First-principles data

Task: estimate the PBE result for PbSiGe2 (R3m, rhombohedral).
Answer: average DOS within approximately ±0.2 eV of the Fermi level 0.142 states/eV per atom, Hill shear modulus 27.42 GPa, VRH Young's modulus 68.82 GPa, elastic constant C11 84.81 GPa, elastic constant C12 29.50 GPa and elastic constant C13 25.38 GPa

Task: estimate the r2SCAN+SOC result for a (110) film of AgSe (about 10 Å thick, with S for the outermost Se).
Answer: average DOS within approximately ±0.2 eV of the Fermi level 0.947 states/eV per atom

Q: What does r2SCAN give for the (110) surface of Fe3CoB2 (Fmm2) (3.5 Å film)?
A: The average DOS within approximately ±0.2 eV of the Fermi level is 0.530 states/eV per atom, the spin polarisation near the Fermi level is -43.08 % and the maximum atom-resolved spin moment is 2.627 Bohr magnetons.

Task: estimate the PBE+rVV10L result for a sheet of α-AgF2 (Pbca) (2 layers).
Answer: average DOS within approximately ±0.2 eV of the Fermi level 0.628 states/eV per atom